When MgTa$_{2}$O$_{5}$ (magnesium tantalum oxide) (space group Cmcm) is calculated with CHGNet 0.3.0 (machine-learned potential) (remark: doubtful: it relaxed to a cell whose proportions differ from the given one's by over 8%), the modulus of rigidity (Hill average) is 17.36 GPa, the Hill Young's modulus E$_{H}$ is 48.71 GPa, the Poisson's ratio (Voigt–Reuss–Hill average) is 0.403, the longitudinal sound speed in the polycrystalline material is 3.930 km s⁻¹, the isotropic aggregate V$_{S}$ is 1.585 km s⁻¹ and the elastic Debye temperature θ$_{D}$ is 221.7 K.